formula & case & method & remark & result \\
\hline
gaseous AsMe2Ph & name: dimethyl(phenyl)arsine & ωB97M-V//ωB97X-D3(BJ) & not checked against measurements & vertical ionization energy 8.56 eV; adiabatic ionization energy 7.70 eV \\
gaseous AsH2Ph & name: phenylarsine & ωB97M-V//ωB97X-D3(BJ) & not checked against measurements & vertical ionization energy 9.15 eV; adiabatic ionization energy 8.46 eV \\
gaseous Lu(OH)3 & name: trihydroxolutetium & PBE0-D3(BJ)//ωB97X-D3(BJ) & not checked against measurements & vertical ionization energy 9.88 eV; adiabatic ionization energy 9.55 eV; vertical electron affinity 0.28 eV; adiabatic electron affinity 0.55 eV; anion vertical detachment energy 0.73 eV \\
gaseous Zr(NEt2)4 & name: tetrakis(diethylamido)zirconium & r2SCAN-D4//ωB97X-D3(BJ) & not checked against measurements & vertical ionization energy 6.38 eV; adiabatic ionization energy 6.30 eV \\
gaseous GeFI2 & name: fluorodiiodogermyl radical & r2SCAN-D4//ωB97X-D3(BJ) & not checked against measurements & vertical ionization energy 8.84 eV; adiabatic ionization energy 8.16 eV; adiabatic electron affinity 3.65 eV \\
gaseous Ti(NMe2)2(OH) & name: bis(dimethylamido)(hydroxo)titanium & ωB97M-V//ωB97X-D3(BJ) & not checked against measurements & vertical ionization energy 6.36 eV; adiabatic ionization energy 6.16 eV \\
gaseous Hf(NEt2)4 & name: tetrakis(diethylamido)hafnium & ωB97M-V//ωB97X-D3(BJ) & not checked against measurements & vertical ionization energy 7.21 eV; adiabatic ionization energy 6.76 eV \\
gaseous Al(SiH3)2 & name: bis(silyl)aluminium & r2SCAN-D4//ωB97X-D3(BJ) & not checked against measurements & vertical ionization energy 7.32 eV; adiabatic ionization energy 6.53 eV; vertical electron affinity 1.11 eV; adiabatic electron affinity 1.71 eV; anion vertical detachment energy 2.17 eV \\
gaseous MnBr(CO)3 & name: bromotricarbonylmanganese & PBE0-D3(BJ)//ωB97X-D3(BJ) & not checked against measurements; the double hybrid and the other functionals disagree & vertical ionization energy 9.14 eV \\
gaseous Me2SO & name: dimethyl sulfoxide & PBE0-D3(BJ)//ωB97X-D3(BJ) & - & vertical ionization energy 8.89 eV; adiabatic ionization energy 8.58 eV \\
gaseous GeFCl2 & name: dichlorofluorogermyl radical & ωB97M-V//ωB97X-D3(BJ) & not checked against measurements & vertical ionization energy 10.10 eV; adiabatic ionization energy 8.88 eV; vertical electron affinity 2.91 eV; adiabatic electron affinity 3.87 eV; anion vertical detachment energy 4.49 eV \\
gaseous SiEtCl & name: chloro(ethyl)silicon & PBE0-D3(BJ)//ωB97X-D3(BJ) & not checked against measurements & vertical ionization energy 8.60 eV; adiabatic ionization energy 8.19 eV; vertical electron affinity 0.80 eV; anion vertical detachment energy 1.17 eV \\